Relaxed structures from a DFT study of an ordered monolayer of the thiol C12H26S (R-SH → RS* + ½ H2, R = dodecyl) on bare Nb(110)

They can include metastable forms, forms that only their symmetry keeps from distorting, and reference structures, such as a clean host or a free molecule. Many lattices were held, and may come from another functional. Learned potentials proposed many of the starting structures, and made any amorphous part.

A slab (24 C, 50 H, 20 Nb and 2 S atoms), relaxed in rev-vdW-DF2 with the first 10 atoms held:
96
Lattice="2.8527 8.0686 0 -3.8036 2.6895 0 0 0 42" pbc="T T F"
Nb -1.902 1.345 1
Nb -2.853 4.034 1
Nb 0 4.034 1
Nb -0.951 6.724 1
Nb 1.902 6.724 1
Nb 0 0 3.329
Nb -0.951 2.69 3.329
Nb -1.902 5.379 3.329
Nb 0.951 5.379 3.329
Nb 0 8.069 3.329
Nb -0.006 4.041 5.644
Nb -0.985 6.688 5.601
Nb 1.931 6.759 5.585
Nb 0.951 9.405 5.627
Nb -2.85 4.042 5.704
Nb 1.005 5.468 7.864
Nb -0.074 7.99 7.856
Nb -0.952 2.675 7.992
Nb -0.945 10.723 7.981
Nb -1.923 5.434 8.088
S -0.142 4.277 9.645
S 1.115 9.1 9.683
H 2.054 7.392 11.074
C 1.621 8.376 11.328
H 0.754 2.94 11.4
C 0.269 3.928 11.426
H -0.441 0.955 11.741
H 1.022 4.682 11.714
H -0.379 7.703 11.728
H -1.767 3.377 11.875
C 0.431 8.237 12.264
C -0.937 3.934 12.352
H -1.289 4.972 12.499
H 0.036 9.239 12.516
H 1.093 6.448 13.291
H -0.281 2.252 13.539
C 0.789 7.481 13.548
C -0.599 3.299 13.704
H 1.675 7.949 14.02
H 0.279 3.812 14.145
H -1.251 6.996 14.092
H -2.654 2.881 14.244
C -0.353 7.443 14.565
C -1.748 3.317 14.712
H -0.636 8.479 14.836
H -2.007 4.364 14.964
H 0.236 5.615 15.566
H -1.179 1.495 15.726
C -0.004 6.662 15.832
C -1.417 2.544 15.988
H 0.923 7.081 16.272
H -0.491 2.958 16.435
H -2.043 6.272 16.451
H -0.61 10.234 16.59
C -1.109 6.677 16.889
C -2.528 2.562 17.036
H -1.337 7.724 17.17
H -2.75 3.607 17.325
H -0.531 4.831 17.86
H 0.889 8.772 17.992
C -0.751 5.879 18.142
C -2.178 1.75 18.283
H 0.191 6.278 18.569
H -1.234 2.139 18.716
H -2.78 5.503 18.796
H -1.355 9.435 18.931
C -1.835 5.899 19.219
C -0.412 9.834 19.357
H -2.049 6.946 19.508
H -3.483 2.812 19.646
H -1.24 4.047 20.169
H 0.187 7.985 20.31
C -1.459 5.092 20.462
C -0.036 9.03 20.601
H -0.513 5.491 20.879
H 0.908 9.432 21.02
H 0.33 1.996 21.141
H 1.756 5.918 21.278
C -2.531 5.1 21.551
C -1.111 9.037 21.686
H 1.043 3.455 21.837
H 2.451 7.393 21.959
H -1.882 3.27 22.499
H -0.446 7.226 22.66
C -2.13 4.306 22.795
C -0.704 8.264 22.941
H -1.197 4.733 23.209
H 0.225 8.706 23.349
H -0.34 1.159 23.499
H 1.089 5.112 23.649
C -3.207 4.289 23.879
C -1.781 8.254 24.024
H 0.365 2.62 24.227
H 1.784 6.588 24.356
H -2.891 3.699 24.754
H -1.462 7.679 24.908

A slab (24 C, 50 H, 20 Nb and 2 S atoms), relaxed in rev-vdW-DF2 with the first 10 atoms held:
96
Lattice="-6.6563 2.6895 0 -0.9509 -5.3791 0 0 0 42" pbc="T T F"
Nb -2.853 -4.034 1
Nb -6.656 -1.345 1
Nb -3.804 -1.345 1
Nb -0.951 -1.345 1
Nb -4.755 1.345 1
Nb -4.755 -2.69 3.329
Nb -1.902 -2.69 3.329
Nb -5.705 0 3.329
Nb -2.853 0 3.329
Nb 0 0 3.329
Nb -3.825 -1.386 5.616
Nb -0.94 -1.325 5.602
Nb -4.744 1.364 5.645
Nb -2.842 -4.042 5.658
Nb -6.658 -1.343 5.69
Nb -2.932 -0.165 7.864
Nb -5.679 0.11 7.917
Nb -1.809 -2.578 7.952
Nb -4.692 -2.805 8.116
Nb -0.055 0.021 8.078
S -2.911 -4.124 9.561
S -6.101 -1.522 9.686
C -2.875 -4.538 11.379
H -6.108 1.019 11.38
C -5.88 -1.125 11.48
H -2.4 -0.151 11.453
H -1.808 -4.645 11.63
H -4.786 -1.085 11.609
H -0.944 -2.52 11.794
H -3.213 -2.485 11.876
H -4.65 -3.508 11.993
H -6.261 -1.993 12.045
C -6.509 0.171 11.968
C -3.568 -3.479 12.211
C -6.193 0.322 13.462
H -5.094 0.375 13.592
C -3.323 -3.606 13.716
H -6.496 2.457 13.707
H -2.233 -3.619 13.909
H -1.275 -1.208 14.044
H -6.504 -0.603 13.988
H -3.621 -1.497 14.069
H -2.756 0.803 14.089
C -6.832 1.511 14.173
H -5.056 -2.479 14.37
C -3.958 -2.459 14.505
C -6.483 1.518 15.663
H -5.381 1.508 15.775
H -0.995 -4.425 15.999
C -3.621 -2.474 15.994
H -2.521 -2.487 16.118
H -6.834 0.571 16.119
H -3.845 -0.344 16.296
H -3.985 -3.416 16.45
H -1.5 0.017 16.354
C -0.397 0.005 16.449
H -5.299 -1.275 16.666
C -4.196 -1.285 16.764
C -0.009 -0.03 17.927
H -6.513 -2.756 18.014
C -3.81 -1.29 18.243
H -1.131 -3.282 18.276
H -2.707 -1.32 18.33
H -0.374 -0.974 18.378
H -3.986 0.843 18.564
H -2.594 -4.193 18.663
C -1.49 -4.226 18.733
H -4.171 -2.227 18.713
H -5.447 -0.066 18.961
C -4.343 -0.096 19.033
C -1.072 -4.268 20.202
H -6.624 -1.623 20.267
C -3.922 -0.123 20.502
H -1.222 -2.14 20.559
H -2.818 -0.161 20.564
H -0.484 0.17 20.659
H -5.029 -3.374 20.861
C -1.578 -3.083 21.021
H -2.683 -3.042 20.969
H -4.279 -1.065 20.965
H -5.538 1.1 21.266
C -4.433 1.061 21.32
C -1.135 -3.128 22.483
H -6.688 -0.478 22.525
C -3.992 1.013 22.783
H -2.888 0.993 22.826
H -1.486 -4.071 22.94
H -1.296 -0.989 22.868
H -5.152 -2.234 23.188
H -4.326 0.059 23.233
H -2.743 -1.914 23.317
C -1.642 -1.943 23.301
C -5.471 -3.2 23.615
H -5.621 2.181 23.643
H -1.291 -1.986 24.344
H -5.107 -3.243 24.653

A slab (24 C, 50 H, 20 Nb and 2 S atoms), relaxed in rev-vdW-DF2 with the first 10 atoms held:
96
Lattice="-6.6563 2.6895 0 -0.9509 -5.3791 0 0 0 42" pbc="T T F"
Nb -2.853 -4.034 1
Nb -6.656 -1.345 1
Nb -3.804 -1.345 1
Nb -0.951 -1.345 1
Nb -4.755 1.345 1
Nb -4.755 -2.69 3.329
Nb -1.902 -2.69 3.329
Nb -5.705 0 3.329
Nb -2.853 0 3.329
Nb 0 0 3.329
Nb -6.664 -1.363 5.646
Nb -0.94 -1.364 5.631
Nb -3.796 -1.314 5.612
Nb -4.741 1.35 5.65
Nb -2.856 -4.05 5.657
Nb -1.924 -2.666 7.899
Nb -4.67 -2.595 7.881
Nb -2.817 -0.051 7.985
Nb -0.069 -0.088 7.966
Nb -5.747 -0.027 8.045
S -4.299 1.165 9.635
S -7.234 -1.084 9.78
H -2.49 -2.831 10.969
C -1.486 -3.151 11.299
C -4.544 1.295 11.461
H -0.929 -2.263 11.642
H -5.542 1.748 11.564
H -5.06 -0.789 11.669
H -4.746 -3.358 11.82
H -1.085 0.239 11.874
H -3.423 -0.4 12.229
C -4.466 -0.029 12.211
C -1.528 -4.265 12.329
H -7.148 -1.894 12.541
H -3.253 -3.61 13.484
C -5.01 0.147 13.635
H -6.067 0.474 13.572
C -2.204 -3.915 13.654
H -5.43 -1.946 14.016
H -1.7 -3.044 14.115
H -1.709 -0.592 14.134
H -4.47 0.976 14.134
C -4.927 -1.097 14.52
H -3.868 -1.397 14.641
C -1.204 0.272 14.613
H -0.148 -0.037 14.746
H -6.62 -0.576 15.762
C -5.561 -0.874 15.895
H -2.891 0.816 15.861
C -1.83 0.52 15.982
H -5.982 -2.952 16.334
H -2.237 -1.561 16.405
H -5.067 -0.011 16.386
H -2.279 -3.998 16.467
C -5.488 -2.087 16.822
C -1.74 -0.701 16.899
H -4.43 -2.385 16.959
H -0.677 -0.991 17.02
H -7.187 -1.541 18.052
C -6.129 -1.843 18.188
H -3.427 -0.189 18.151
C -2.366 -0.478 18.273
H -5.61 1.464 18.641
H -2.773 -2.559 18.704
H -5.634 -0.979 18.675
H -1.876 0.386 18.764
C -6.059 -3.051 19.121
C -2.277 -1.696 19.191
H -5.002 -3.353 19.252
H -1.216 -1.988 19.315
H -1.089 -5.18 20.356
H -3.96 -1.155 20.437
C -6.69 -2.795 20.49
C -2.904 -1.46 20.565
H -3.354 -3.528 21.014
H -6.185 -1.93 20.966
H -2.4 -0.601 21.049
H -6.187 0.519 20.96
C -5.673 1.38 21.431
C -2.834 -2.673 21.491
H -1.779 -2.991 21.607
H -4.619 1.067 21.558
H -4.492 -2.077 22.737
H -0.683 -0.705 22.663
C -6.295 1.65 22.801
C -3.447 -2.413 22.868
H -6.719 -2.884 23.281
H -2.912 -1.571 23.347
H -6.789 -0.422 23.278
H -2.977 0.89 23.323
C -6.263 0.436 23.73
C -3.409 -3.635 23.786
H -5.227 0.118 23.935
H -2.373 -3.95 23.986
H -6.744 0.652 24.696
H -3.893 -3.435 24.754

A slab (12 C, 25 H, 12 Nb and 1 S atoms), relaxed in rev-vdW-DF2 with the first 6 atoms held:
50
Lattice="0.9509 5.3791 0 -3.8036 2.6895 0 0 0 42" pbc="T T F"
Nb -1.902 1.345 1
Nb -2.853 4.034 1
Nb 0 4.034 1
Nb 0 0 3.329
Nb -0.951 2.689 3.329
Nb -1.902 5.379 3.329
Nb -2.884 3.991 5.636
Nb 0.027 4.075 5.636
Nb -0.955 6.725 5.695
Nb -0.883 2.792 7.913
Nb -1.981 5.273 7.908
Nb 0.936 5.381 8.125
S -1.024 6.768 9.579
H -2.096 4.789 11.382
C -0.911 6.582 11.425
H -0.875 0.745 11.607
H -1.859 2.224 11.843
H -3.01 6.238 11.817
C -2.041 5.725 11.974
H -3.061 3.611 13.439
C -1.836 5.396 13.455
H -0.867 4.874 13.579
H -0.115 2.376 13.962
C -2.951 4.532 14.046
H -1.749 6.333 14.041
C -2.702 4.145 15.504
H 0.791 5.073 15.491
H -1.74 3.598 15.577
C -0.012 0.601 16.112
H -0.97 1.156 16.064
H -2.571 5.063 16.111
H -0.062 3.812 17.549
H -2.584 2.311 17.598
C -3.539 2.872 17.556
H -0.85 5.278 18.141
H -3.38 3.777 18.175
C 0.103 4.713 18.172
H -0.881 2.536 19.616
C 0.396 4.287 19.611
H -2.455 6.411 19.638
C -0.712 3.439 20.237
H -1.666 4.002 20.209
H 0.565 5.188 20.232
H -1.7 1.247 21.687
C -0.417 3.014 21.676
H -3.265 5.147 21.701
C -1.528 2.159 22.285
H -2.482 2.712 22.32
H -0.257 3.915 22.297
H -1.284 1.845 23.312

A slab (12 C, 25 H, 12 Nb and 1 S atoms), relaxed in rev-vdW-DF2 with the first 6 atoms held:
50
Lattice="0.9509 5.3791 0 -3.8036 2.6895 0 0 0 42" pbc="T T F"
Nb -1.902 1.345 1
Nb -2.853 4.034 1
Nb 0 4.034 1
Nb 0 0 3.329
Nb -0.951 2.689 3.329
Nb -1.902 5.379 3.329
Nb -2.822 4.079 5.636
Nb -0.978 6.685 5.637
Nb 0 4.039 5.695
Nb -1.02 2.593 7.913
Nb -3.726 2.8 7.907
Nb -1.905 5.394 8.123
S -0.062 4.092 9.579
H -3.319 3.092 11.37
C 0.167 4.047 11.424
H -2.863 5.969 11.596
H -0.234 6.133 11.828
H -0.786 3.688 11.85
C 0.586 5.402 11.972
H -2.504 4.386 13.426
C -2.819 8.009 13.448
H -1.994 7.277 13.559
H -0.358 2.012 13.955
C -3.331 3.972 14.037
H 0.142 4.914 14.044
C -2.879 3.869 15.494
H -1.632 5.64 15.475
H -2.046 3.142 15.566
H 0.524 3.236 16.047
H 0.103 0.754 16.104
C -2.439 5.204 16.097
H -1.67 1.484 17.535
C -1.956 5.084 17.542
H -1.113 4.367 17.588
H -2.367 7.132 18.115
H -2.76 4.639 18.162
C -1.522 6.415 18.156
H -0.745 2.681 19.605
H -0.19 5.568 19.636
C -1.034 6.285 19.598
C -1.55 2.233 20.221
H -2.392 2.952 20.18
H -1.836 5.834 20.215
H -0.23 1.376 21.703
C -1.067 2.1 21.666
H 0.189 3.886 21.679
H -1.874 1.661 22.282
C -0.624 3.432 22.27
H -1.457 4.155 22.29
H -0.261 3.311 23.303

A slab (12 C, 25 H, 12 Nb and 1 S atoms), relaxed in rev-vdW-DF2 with the first 6 atoms held:
50
Lattice="0.9509 5.3791 0 -3.8036 2.6895 0 0 0 42" pbc="T T F"
Nb -1.902 1.345 1
Nb -2.853 4.034 1
Nb 0 4.034 1
Nb 0 0 3.329
Nb -0.951 2.689 3.329
Nb -1.902 5.379 3.329
Nb -1.872 1.388 5.635
Nb -0.028 3.994 5.636
Nb -2.851 4.035 5.696
Nb 0.881 5.276 7.914
Nb -1.824 5.486 7.908
Nb -0.945 2.692 8.126
S -2.825 4.028 9.582
H -1.315 1.527 11.318
C -2.967 4.23 11.426
H -2.801 5.306 11.597
H 0.335 5.37 11.825
C -0.516 1.087 11.949
H -2.131 3.667 11.873
C -0.717 1.489 13.412
H -1.93 6.846 13.353
H -0.617 2.59 13.5
H -1.212 5.339 13.934
H 0.096 1.067 14.035
C -1.116 6.442 13.988
H 0.319 4.186 15.397
C -1.319 6.905 15.431
H -2.175 2.629 15.476
H -2.753 5.383 15.996
C -2.662 6.487 16.029
H -1.45 1.131 16.062
H -3.72 2.696 17.498
H -1.217 4.232 17.452
C -2.855 6.97 17.467
H -0.466 2.751 18.055
C -0.385 3.857 18.081
H -2.026 6.59 18.095
H -2.737 4.256 19.527
C -0.572 4.344 19.518
H -0.508 5.45 19.541
H -1.952 2.79 20.12
C -1.891 3.897 20.146
H 0.271 3.983 20.138
H -0.453 1.538 21.616
C -2.079 4.377 21.586
H -2.04 5.483 21.608
H -3.423 2.789 22.242
C -3.388 3.891 22.207
H -1.225 4.033 22.199
H -3.517 4.263 23.235

A slab (24 C, 50 H, 28 Nb and 2 S atoms), relaxed in rev-vdW-DF2 with the first 14 atoms held:
104
Lattice="4.7545 10.7582 0 -3.8036 2.6895 0 0 0 42" pbc="T T F"
Nb -1.902 1.345 1
Nb -2.853 4.034 1
Nb 0 4.034 1
Nb -0.951 6.724 1
Nb 1.902 6.724 1
Nb 0.951 9.413 1
Nb 3.804 9.413 1
Nb 0 0 3.329
Nb -0.951 2.689 3.329
Nb -1.902 5.379 3.329
Nb 0.951 5.379 3.329
Nb 0 8.069 3.329
Nb 2.853 8.069 3.329
Nb 1.902 10.758 3.329
Nb 0 4.036 5.526
Nb 0.93 9.381 5.643
Nb 3.827 9.444 5.643
Nb -2.867 4.012 5.662
Nb -0.939 6.747 5.664
Nb 1.901 6.727 5.695
Nb 2.849 12.097 5.692
Nb -1.907 5.382 7.818
Nb -0.881 2.786 7.852
Nb 0.871 5.275 7.874
Nb 2.921 8.168 7.924
Nb 1.843 10.662 7.939
Nb -0.007 8.089 8.106
Nb 0.953 13.43 8.105
S -1.826 1.369 9.588
S 1.823 6.731 9.569
H -3.111 4.015 10.996
H 0.059 2.94 11.278
C -1.42 1.375 11.411
C 1.926 6.655 11.426
H 0.266 9.479 11.373
C -0.009 1.894 11.639
H 3.26 8.336 11.586
H 1.847 5.584 11.681
H 3.213 11.089 11.741
H 1.034 7.179 11.809
H -2.185 1.998 11.903
C -0.577 9.964 11.903
H -1.245 4.481 12.639
H -1.897 6.083 12.987
C 0.44 1.804 13.098
H 1.782 9.947 13.237
C -1.942 5.023 13.307
H -3.417 3.44 13.44
C -0.364 9.857 13.414
H 1.019 11.514 13.521
H -0.26 2.365 13.748
H -0.414 8.794 13.725
C 0.985 10.447 13.822
H 2.621 7.682 13.956
H 0.662 4.896 14.353
H -0.003 6.5 14.688
C -1.47 4.906 14.756
C -0.057 5.437 15
H 3.456 10.39 15.018
H -1.518 3.844 15.071
C 1.315 10.333 15.307
H 2.728 11.97 15.326
H -2.178 5.443 15.416
H 1.274 9.268 15.614
C 2.693 10.905 15.635
H 0.541 10.851 15.906
H -1.289 8.028 16.133
C 0.371 5.314 16.462
H 1.816 6.928 16.467
H -3.337 2.78 16.767
H 0.324 4.248 16.766
C 1.767 5.86 16.762
H -0.254 1.672 17.086
H -0.368 5.838 17.1
C 3.084 10.795 17.107
C -0.283 0.609 17.398
H 3.05 9.732 17.418
H 2.331 11.315 17.731
H 0.495 8.477 17.955
C 2.15 5.72 18.236
H -0.237 10.047 18.303
H -1.539 3.264 18.512
H -1.692 7.34 18.522
C -0.274 8.974 18.579
H -2.271 4.838 18.838
C 0.129 0.502 18.866
H 1.386 6.224 18.86
C -2.29 3.774 19.148
H 1.057 12.887 19.177
H -0.621 1.017 19.497
H 2.26 8.932 19.807
C 0.092 8.818 20.056
H 1.491 10.489 20.184
H 0.284 3.782 20.276
H 0.071 7.744 20.323
C 1.46 9.408 20.4
C -1.869 3.667 20.614
H -0.48 5.348 20.626
H -0.687 9.299 20.676
H -1.874 2.603 20.916
C -0.493 4.275 20.883
H -2.627 4.166 21.246
H 1.706 9.272 21.465
H -0.204 4.181 21.942

A slab (24 C, 50 H, 28 Nb and 2 S atoms), relaxed in rev-vdW-DF2 with the first 14 atoms held:
104
Lattice="-9.509 2.6895 0 -0.9509 -5.3791 0 0 0 42" pbc="T T F"
Nb -2.853 -4.034 1
Nb -9.509 -1.345 1
Nb -6.656 -1.345 1
Nb -3.804 -1.345 1
Nb -0.951 -1.345 1
Nb -7.607 1.345 1
Nb -4.754 1.345 1
Nb -7.607 -2.69 3.329
Nb -4.755 -2.69 3.329
Nb -1.902 -2.69 3.329
Nb -8.558 0 3.329
Nb -5.705 0 3.329
Nb -2.853 0 3.329
Nb 0 0 3.329
Nb -2.839 -4 5.633
Nb -0.966 -1.376 5.633
Nb -4.769 1.304 5.626
Nb -7.585 1.385 5.619
Nb -9.517 -1.341 5.668
Nb -6.65 -1.346 5.682
Nb -3.797 -1.346 5.673
Nb -4.876 -2.817 7.909
Nb -0.068 -0.095 7.923
Nb -8.436 0.124 7.876
Nb -2.772 0.103 7.924
Nb -7.652 -2.683 7.96
Nb -5.656 -0.003 7.978
Nb -1.898 -2.687 8.088
S -3.739 -1.441 9.556
S -9.545 -1.242 9.554
H -7.171 -0.428 10.91
H -1.522 -1.061 11.292
H -8.304 0.862 11.297
C -3.589 -1.633 11.402
C -9.15 -1.12 11.376
H -3.468 -2.719 11.561
C -7.995 -0.157 11.601
H -8.899 -2.147 11.689
H -4.552 -1.315 11.836
H -2.609 0.245 11.763
H -10.078 -0.807 11.881
C -2.408 -0.833 11.919
H -5.528 0.618 12.446
C -7.467 -0.159 13.036
H -6.634 1.845 13.06
H -9.532 2.211 13.128
C -6.291 0.805 13.228
H -7.139 -1.184 13.3
C -2.07 -1.093 13.389
H -1.851 -2.169 13.538
H -2.05 -4.566 13.667
H -8.274 0.095 13.75
C -0.862 -0.26 13.817
H -2.94 -0.865 14.034
H -4.64 -3.944 14.067
C -5.653 0.689 14.611
H -5.733 -2.707 14.702
C -5.413 -3.758 14.84
H -8.833 -2.496 14.837
H -5.325 -0.358 14.77
C -0.388 -0.467 15.253
H -9.904 -1.221 15.424
H -6.42 0.881 15.388
H -9.641 1.156 15.41
C -9.633 -2.286 15.574
H -2.809 -3.213 15.779
H -1.209 -0.244 15.96
C -4.805 -3.931 16.233
H -3.903 -1.968 16.395
H -3.551 0.391 16.365
C -3.607 -3.028 16.524
H -7.082 -1.765 16.503
H -5.589 -3.749 16.995
C -9.073 -2.463 16.984
H -8.165 -0.505 17.1
H -7.831 1.858 17.135
C -7.869 -1.561 17.256
H -1.041 -2.519 17.563
H -9.866 -2.258 17.728
C -3.053 -3.234 17.935
H -2.761 -4.296 18.058
H -2.15 -1.28 18.159
H -5.296 -1.004 18.155
C -1.862 -2.343 18.284
H -3.863 -3.06 18.67
C -7.278 -1.714 18.658
H -6.391 0.257 18.731
H -6.97 -2.766 18.815
C -6.083 -0.793 18.906
H -8.062 -1.512 19.413
H -8.845 0.921 19.383
C -1.345 -2.562 19.707
H -1.03 -3.617 19.818
H -3.497 -0.185 19.8
H -0.494 -0.58 20.022
C -9.694 1.052 20.075
C -5.49 -0.914 20.31
H -2.177 -2.418 20.421
H -4.595 1.071 20.411
H -5.182 -1.961 20.487
C -4.297 0.016 20.531
H -6.276 -0.697 21.056
H -9.329 0.862 21.096
H -3.87 -0.098 21.54

A slab (24 C, 50 H, 28 Nb and 2 S atoms), relaxed in rev-vdW-DF2 with the first 14 atoms held:
104
Lattice="0 8.0686 0 -6.6563 2.6895 0 0 0 42" pbc="T T F"
Nb -1.902 1.345 1
Nb -5.705 4.034 1
Nb -2.853 4.034 1
Nb 0 4.034 1
Nb -3.804 6.724 1
Nb -0.951 6.724 1
Nb -4.755 9.413 1
Nb 0 0 3.329
Nb -3.804 2.689 3.329
Nb -0.951 2.689 3.329
Nb -4.755 5.379 3.329
Nb -1.902 5.379 3.329
Nb -5.705 8.069 3.329
Nb -2.853 8.069 3.329
Nb -1.919 1.31 5.615
Nb -0.004 4.021 5.626
Nb -2.823 4.078 5.607
Nb -4.748 9.432 5.625
Nb -5.705 4.035 5.666
Nb -3.805 6.736 5.691
Nb -0.951 6.721 5.71
Nb -3.71 2.877 7.848
Nb -1.008 2.521 7.876
Nb -4.744 5.438 7.945
Nb -1.926 5.406 8.048
Nb -5.703 8.04 7.984
Nb -0.007 8.012 7.983
Nb -2.849 8.105 8.011
S -0.33 4.069 9.614
S -4.619 9.533 9.578
H -2.264 8.551 10.833
H -4.903 5.633 11.159
C -4.125 9.49 11.371
C -0.129 3.949 11.453
H -3.477 7.428 11.47
H -3.754 2.439 11.572
H -6.228 4.558 11.618
C -3.054 8.44 11.609
C -5.788 5.552 11.825
H -6.454 7.637 11.782
H -1.137 3.759 11.861
H -5.038 9.319 11.963
H -0.565 7.561 12.464
H -3.461 4.635 12.89
C -2.407 8.563 12.99
H -1.949 1.499 13.092
H -1.801 6.489 13.14
C -1.345 7.494 13.249
C -5.326 5.649 13.281
H -4.733 3.582 13.527
H -4.898 6.655 13.463
C -4.283 4.588 13.633
H -3.184 8.503 13.778
H -6.194 5.56 13.964
H -5.527 9.25 14.2
H -1.841 3.718 14.611
C -0.709 7.622 14.633
H -0.232 0.549 14.728
H -0.158 5.539 14.857
C -3.7 4.738 15.038
C -6.339 9.225 14.953
H -3.252 5.745 15.146
H -3.105 2.669 15.265
C -2.652 3.675 15.366
H -1.508 7.598 15.401
H -4.519 4.69 15.783
H -3.894 8.304 15.939
H -0.198 2.788 16.339
C -5.732 9.37 16.349
H -5.259 2.299 16.44
H -5.18 7.291 16.607
C -4.707 8.289 16.692
C -2.051 3.822 16.763
H -1.592 4.825 16.864
H -1.471 1.748 16.99
C -1.011 2.751 17.091
H -6.545 9.354 17.102
H -2.863 3.785 17.515
H -2.245 7.419 17.68
H -5.209 4.555 18.087
C -4.103 8.455 18.087
H -3.648 9.461 18.17
H -3.511 6.389 18.358
C -3.057 7.396 18.435
C -0.413 2.896 18.49
H -6.608 6.588 18.591
H -6.491 3.512 18.711
C -6.034 4.514 18.826
H -4.913 8.427 18.842
H -1.228 2.863 19.24
H -0.572 6.538 19.444
C -2.453 7.577 19.829
H -3.598 3.567 19.866
H -2.004 8.586 19.899
H -1.836 5.506 20.148
C -5.457 4.649 20.235
C -1.403 6.52 20.17
H -4.982 5.643 20.339
H -4.907 2.556 20.516
C -4.444 3.555 20.574
H -3.263 7.555 20.582
H -6.285 4.631 20.968
H -0.974 6.68 21.172
H -4.033 3.678 21.587
